Calculated properties

We ran r2SCAN+U on U2(PO4)3 (No. 9) and found that its average U Bader charge is 2.95 e, its average P Bader charge is 3.90 e and its average O Bader charge is -1.47 e.
When CrPd14Ge (No. 123) is calculated with r²SCAN, the average Cr Bader charge is 1.05 e, the average Pd Bader charge is -0.11 e and the average Ge Bader charge is 0.52 e.
When C10H13NO4 (P-1) is calculated with r2SCAN+rVV10, the average C Bader charge is 0.50 e, the average H Bader charge is 0.08 e, the average O Bader charge is -1.19 e and the average N Bader charge is -1.29 e.
When RhTi6S12 (C2/m) is calculated with r²SCAN, the average Rh Bader charge is 0.52 e, the average Ti Bader charge is 1.80 e and the average S Bader charge is -0.94 e.
When NiV2O6 (No. 162) is calculated with r2SCAN+U, the average Ni Bader charge is 1.46 e, the average V Bader charge is 2.38 e and the average O Bader charge is -1.03 e.
When NiCrSe2 (P21/c) is calculated with r2SCAN+rVV10, the average Ni Bader charge is 0.22 e, the average Cr Bader charge is 1.09 e and the average Se Bader charge is -0.65 e.
We ran r2SCAN+rVV10 on BaSr3S4 (No. 65) and found that its average Ba Bader charge is 1.44 e, its average Sr Bader charge is 1.53 e and its average S Bader charge is -1.51 e.
When Hf2MoGa (No. 123) is calculated with r²SCAN, the average Hf Bader charge is 1.15 e, the average Mo Bader charge is -1.09 e and the average Ga Bader charge is -1.20 e.
We ran r²SCAN on Ba2NdRuO6 (No. 12) and found that its average Ba Bader charge is 1.58 e, its average Nd Bader charge is 2.14 e, its average Ru Bader charge is 2.15 e and its average O Bader charge is -1.24 e.
When C19H17NaO19Zn3 (No. 1) is calculated with r2SCAN+rVV10, the average Na Bader charge is 0.90 e, the average Zn Bader charge is 1.42 e, the average H Bader charge is 0.42 e, the average C Bader charge is 0.62 e and the average O Bader charge is -1.27 e.
We ran r²SCAN on Ag2GeS3 (Cc) and found that its average Ag Bader charge is 0.46 e, its average Ge Bader charge is 1.39 e and its average S Bader charge is -0.77 e.
We ran r²SCAN on Ag4Sn (No. 87) and found that its average Ag Bader charge is -0.07 e and its average Sn Bader charge is 0.27 e.
When Ca3Ga3Si2 (Cmcm) is calculated with r²SCAN, the average Ca Bader charge is 1.37 e, the average Ga Bader charge is -0.65 e and the average Si Bader charge is -1.09 e.
When W2TeSe3 (No. 156) is calculated with r2SCAN+rVV10, the average W Bader charge is 1.06 e, the average Te Bader charge is -0.32 e and the average Se Bader charge is -0.60 e.
We ran r²SCAN on BaLaAl2Ge2 (No. 164) and found that its average Ba Bader charge is 1.12 e, its average La Bader charge is 1.35 e, its average Al Bader charge is 1.03 e and its average Ge Bader charge is -2.27 e.
We ran r²SCAN on HfTiNb4 (No. 2) and found that its average Hf Bader charge is 0.63 e, its average Ti Bader charge is 0.85 e and its average Nb Bader charge is -0.37 e.